Crystal & Case & Method & Remark & Result \\
\hline
bare Si(100) in the p(2×2) buckled-dimer reconstruction & Si atom (in SiH3; bonded to 3 H, and to Si of the surface) of reacted SiH3(NEt2) (split into SiH3 (on Si) and C4H10N (on Si)), 0.85 nm⁻² coverage & PBEsol ΔSCF on r2SCAN+rVV10 geometries & its lab check passed, but had no case like this; other products may be lower & Si 2p3/2 core-level binding energy (CLBE, from the surface's pre-adsorption vacuum level, aligned to one measured peak) 104.94 eV; binding energy offset of the silicon 2p3/2 photoemission peak from the substrate's own peak 0.60 eV \\
amorphous Al2O3 with 7.2 OH per nm² & Si atom (bonded to F and 3 C) of intact adsorbed SiMe3F, coverage 0.90 per nm² & r2SCAN ΔSCF on r2SCAN+rVV10 geometries & its lab check passed, but had no case like this; one small patch, and a learned potential made the glass; the surface is metastable, as it has a lower form & Si 2p3/2 core-level binding energy (CLBE, from the surface's pre-adsorption vacuum level, aligned to one measured peak) 107.32 eV \\
a-HfO2 with OH coverage of 6.7 nm⁻² & Si atom (bonded to 4 Cl, and to 2 O of the surface) of intact adsorbed SiCl4, 0.84 nm⁻² coverage & r2SCAN ΔSCF on r2SCAN+rVV10 geometries & its lab check passed, but had no case like this; one small patch, and a learned potential made the glass; at best metastable, as a reacted form is lower & Si 2p3/2 core-level binding energy (CLBE, from the surface's pre-adsorption vacuum level, aligned to one measured peak) 107.71 eV \\
bare NiSi(010), in the setting Pnma, whose b is the shortest axis & surface Si atom (bonded to 4 Ni and Si, and to C of the adsorbate; 0.1 Å above the adsorbate-free surface's top heavy atom; one of 2 alike) beside intact adsorbed thiophene, coverage 0.89 per nm² & r2SCAN ΔSCF on r2SCAN+rVV10 geometries & its lab check passed, but had no case like this; the thin slab distorts; the surface is metastable, as it has a lower form & BE(Si 2p3/2) relative to the Fermi edge with single-line experimental calibration 99.35 eV; binding energy offset of the silicon 2p3/2 photoemission peak from the substrate's own peak -0.21 eV; Si 2p3/2 CLS in the initial-state approximation, relative to the substrate peak -0.31 eV; screening component of the substrate-referenced silicon 2p3/2 binding-energy shift 0.10 eV \\
clean C54-TiSi2(001) & surface Si atom (bonded to 4 Ti and 2 Si, and to Si of the adsorbate; level with the adsorbate-free surface's top heavy atom) beside reacted Si2H6 (split into 2 × SiH3 (on Si and Ti)), 0.64 nm⁻² coverage & r2SCAN ΔSCF on r2SCAN+rVV10 geometries & its lab check passed, but had no case like this; the thin slab distorts; the surface is metastable, as it has a lower form; other products may be lower & BE(Si 2p3/2) relative to the Fermi edge with single-line experimental calibration 99.21 eV; binding energy offset of the silicon 2p3/2 photoemission peak from the substrate's own peak 0.24 eV; Si 2p3/2 CLS in the initial-state approximation, relative to the substrate peak 0.29 eV; screening component of the substrate-referenced silicon 2p3/2 binding-energy shift -0.05 eV \\
clean Si-Co-Si trilayer-terminated CoSi2(111) & surface Si atom (bonded to 3 Co and 3 Si, and to F of the adsorbate; level with the adsorbate-free surface's top heavy atom) beside reacted SF6 (split into F3S (on Co) and 3 × F (on Si)), 0.91 nm⁻² coverage & PBEsol ΔSCF on r2SCAN+rVV10 geometries & its lab check passed, but had no case like this; other products may be lower & BE(Si 2p3/2) relative to the Fermi edge with single-line experimental calibration 100.29 eV; binding energy offset of the silicon 2p3/2 photoemission peak from the substrate's own peak 0.71 eV \\
GaAs(110) (clean surface) & Si atom (in Cl3Si; bonded to 3 Cl, and to As of the surface) of reacted SiCl4 (split into Cl3Si (on As) and Cl (on Ga)), 0.74 nm⁻² coverage & r2SCAN ΔSCF on r2SCAN+rVV10 geometries & its lab check passed, but had no case like this; other products may be lower & Si 2p3/2 core-level binding energy (CLBE, from the surface's pre-adsorption vacuum level, aligned to one measured peak) 107.82 eV \\
bare Cu(111) slab & Si atom (in C3H9Si; bonded to 3 C, and to 2 Cu of the surface) of the adsorbed product of the step SiMe3(NMe2) → SiMe3* + NMe2*, 1.14 nm⁻² coverage & RPBE ΔSCF on r2SCAN+rVV10 geometries & its lab check passed, but had no case like this; the product may have lower forms & BE(Si 2p3/2) relative to the Fermi edge with single-line experimental calibration 99.59 eV \\
Ru(0001) slab with an ordered (2×2) overlayer of O adatoms in threefold hcp positions (¼ monolayer) & Si atom (in SiH; bonded to H, and to O and 3 Ru of the surface; one of 2 alike) of reacted Si2H6 (split into 2 × SiH2 (on O and Ru) and 2 × H (on Ru)), 0.99 nm⁻² coverage & r2SCAN ΔSCF on r2SCAN+rVV10 geometries & its lab check passed, but had no case like this; other products may be lower & BE(Si 2p3/2) relative to the Fermi edge with single-line experimental calibration 100.71 eV \\
a-SiO2 with OH coverage of 4.1 nm⁻² & Si atom (in a molecule with no bond to the surface; bonded to 3 O and C) of intact adsorbed (3-aminopropyl)triethoxysilane, 0.69 nm⁻² coverage & PBEsol ΔSCF on r2SCAN+rVV10 geometries & its lab check passed, but had no case like this; one small patch, and a learned potential made the glass; the surface is metastable, as it has a lower form & Si 2p3/2 core-level binding energy (CLBE, from the surface's pre-adsorption vacuum level, aligned to one measured peak) 107.45 eV; binding energy offset of the silicon 2p3/2 photoemission peak from the substrate's own peak -1.14 eV \\
O(2×1)/Mo(110) with threefold-hollow adsorption at θ_O = 0.5 & Si atom (in H6NSi3; bonded to 2 H and N, and to Mo of the surface) of reacted trisilylamine (split into H6NSi3 (on Mo and O) and 3 × H (on Mo)), 0.89 nm⁻² coverage & RPBE ΔSCF on r2SCAN+rVV10 geometries & its lab check passed, but had no case like this; other products may be lower & BE(Si 2p3/2) relative to the Fermi edge with single-line experimental calibration 99.95 eV \\
bare Ge(100), with buckled dimers (p(2×2)) & Si atom (in H2ISi; bonded to 2 H and I, and to Ge of the surface) of reacted SiH2I2 (split into H2ISi (on Ge) and I (on Ge)), coverage 0.78 per nm² & PBEsol ΔSCF on r2SCAN+rVV10 geometries & its lab check passed, but had no case like this; other products may be lower; less sure, as electrons probably drifted into a level that the hole pulls down & Si 2p3/2 core-level binding energy (CLBE, from the surface's pre-adsorption vacuum level, aligned to one measured peak) 105.51 eV \\
bare (0001)-oriented β-Si3N4 surface & surface Si atom (bonded to 3 N, and to N of the adsorbate; 0.3 Å below the adsorbate-free surface's top heavy atom) beside reacted SiMe3(NMe2) (split into C4H11NSi (on N and Si), H (on N) and CH3 (on Si)), 0.67 nm⁻² coverage & PBEsol ΔSCF on r2SCAN+rVV10 geometries & its lab check passed, but had no case like this; the surface is metastable, as it has a lower form; other products may be lower & Si 2p3/2 core-level binding energy (CLBE, from the surface's pre-adsorption vacuum level, aligned to one measured peak) 107.82 eV; binding energy offset of the silicon 2p3/2 photoemission peak from the substrate's own peak 1.10 eV \\
a-InGaZnO4 with OH coverage of 6.9 nm⁻² & Si atom (in C3H9Si; bonded to 3 C, and to O of the surface) of the adsorbed product of the step O-H* + SiMe3(NMe2) → O-SiMe3* + HNMe2, 0.86 nm⁻² coverage & r2SCAN ΔSCF on r2SCAN+rVV10 geometries & its lab check passed, but had no case like this; one small patch, and a learned potential made the glass; the surface is metastable, as it has a lower form; the product may have lower forms & Si 2p3/2 core-level binding energy (CLBE, from the surface's pre-adsorption vacuum level, aligned to one measured peak) 105.18 eV \\
bare Rh(111) slab & Si atom (in H3NSi3; bonded to H and N, and to 3 Rh of the surface; one of 3 alike) of reacted trisilylamine (split into H3NSi3 (on Rh) and 6 × H (on Rh)), 1.01 nm⁻² coverage & PBEsol ΔSCF on r2SCAN+rVV10 geometries & its lab check passed, but had no case like this; other products may be lower & BE(Si 2p3/2) relative to the Fermi edge with single-line experimental calibration 99.74 eV \\
NiAl(110) (clean surface) & Si atom (bonded to 3 H, and to 2 Ni of the surface) of intact adsorbed SiH3, 1.08 nm⁻² coverage & PBEsol ΔSCF on r2SCAN+rVV10 geometries & its lab check passed, but had no case like this & BE(Si 2p3/2) relative to the Fermi edge with single-line experimental calibration 99.75 eV \\